{"formula": "(Zn, W) co-doped monoclinic ZrO2 (P21/c) with 3.12% Zn and 3.12% W on the cation sites", "case": "fully relaxed Zr30ZnWO64 supercell, one special quasi-random structure", "xc": "r²SCAN+rVV10", "remark": "not checked against measurements", "mean optical permittivity": 4.96}
{"formula": "t-HfO2:Al (P42/nmc) with 6.25% Al on the cation sublattice and 1.56% charge-compensating V_O on the O sublattice", "case": "epitaxially strained to the (001) plane of the polar phase at +2% biaxial strain, in its own lowest-energy orientation, single Hf30Al2O63 SQS", "xc": "LDA", "remark": "not checked against measurements; the tetragonal cell is distorted, and is tetragonal only on average", "mean optical permittivity": 4.99}
{"formula": "polar o-Hf0.5Zr0.5O2 with 3.12% of the cations replaced by Zn and 1.56% of the O sites left vacant as compensation", "case": "fully relaxed Zr16Hf15ZnO63 supercell, one special quasi-random structure", "xc": "LDA", "remark": "not checked against measurements", "mean optical permittivity": 5.29}
{"formula": "polar orthorhombic (Pca21) Hf0.5Zr0.5O2 with Sc on 3.12% of the cation sites and Ta on 3.12% of the cation sites", "case": "fully relaxed Hf15Zr15ScTaO64 supercell, one special quasi-random structure", "xc": "LDA", "remark": "not checked against measurements", "mean optical permittivity": 5.36}